La₂O(110) surface (space group #123), 5.1 Å thick film by r²SCAN+SOC (remark: doubtful: it includes the strain energy of another functional's geometry) → surface energy per unit area 0.70 J m-2
SrLa₂Ag₂Al₇ (space group #12), neutral silver monovacancy (V_Ag), vs. pure elements, 36 atoms/cell by PET-OMat-S (machine-learned potential) → energy of formation 0.90 eV
Ta₂W₄Mo(010) surface (space group #8), 11.2 Å thick film by r²SCAN+SOC (remark: doubtful: it includes the strain energy of another functional's geometry) → surface energy per unit area 3.30 J m-2
nevskite (BiSe) (space group P-3m1), Cd substituting for Bi (site 2 of 3), 1 in 18 by rVV10 (remark: doubtful) → total spin magnetic moment of the cell 0.362 μ_B, largest on-site spin moment 0.032 μ_B